We ran r2SCAN+rVV10, against HSE06's band edges on N on S's site in Ba3SiS5 (space group Pnma) and found that its depth of the donor charge transition level from the CBM is 2.63 eV, its acceptor ionization energy ΔEA from the valence band edge is 1.19 eV and its ionization energy of the deepest defect level, measured from the nearer band edge is 1.19 eV.
We ran r2SCAN, against HSE06's band edges on interstitial Co in Zn2TaN3 (space group Cmc2_1) and found that its depth of the donor charge transition level from the CBM is 1.26 eV, its acceptor ionization energy ΔEA from the valence band edge is 3.10 eV and its ionization energy of the deepest defect level, measured from the nearer band edge is 1.26 eV.
We ran r2SCAN, against HSE06's band edges on interstitial Ni in wurtzite gallium(III) nitride and found that its depth of the donor charge transition level from the CBM is 1.17 eV and its ionization energy of the deepest defect level, measured from the nearer band edge is 1.26 eV.
When interstitial Cu in Ag2CdSnTe4 (space group I-42m) is calculated with a hydrogen-like model (on r2SCAN's band mass) (remark: a hydrogen-like estimate), the depth of the donor charge transition level from the CBM is 0.01 eV and the ionization energy of the deepest defect level, measured from the nearer band edge is 0.01 eV.
When interstitial Co in MgSiO3 (space group Pbcn) is calculated with r2SCAN, against HSE06's band edges, the depth of the donor charge transition level from the CBM is 1.50 eV, the acceptor ionization energy ΔEA from the valence band edge is 5.13 eV and the ionization energy of the deepest defect level, measured from the nearer band edge is 2.75 eV.
We ran a hydrogen-like model (on r2SCAN+rVV10's band mass) on interstitial Li in Bi2OS2 (space group P4/nmm) (remark: a hydrogen-like estimate) and found that its depth of the donor charge transition level from the CBM is 0.00 eV and its ionization energy of the deepest defect level, measured from the nearer band edge is 0.00 eV.
When Al-site Co in BaAlBO4 (space group Cm) is calculated with r2SCAN, against HSE06's band edges, the depth of the donor charge transition level from the CBM is 4.39 eV, the acceptor ionization energy ΔEA from the valence band edge is 2.96 eV and the ionization energy of the deepest defect level, measured from the nearer band edge is 2.96 eV.
When S at a substitutional site in rhombohedral C60 polymer (carbon) (space group R-3m) is calculated with r2SCAN+rVV10, against HSE06's band edges, the depth of the donor charge transition level from the CBM is 0.95 eV and the ionization energy of the deepest defect level, measured from the nearer band edge is 0.36 eV.